Simulation summary

Calculations on Mo2As2P (space group Imm2) (ordered Imm2 structure with 10% unlike-atom pairs) with DFT-LDA (remark: doubtful: it includes the strain energy of another functional's geometry) yield an energy relative to the Imm2 order with 30% unlike pairs of 7.301 meV/atom.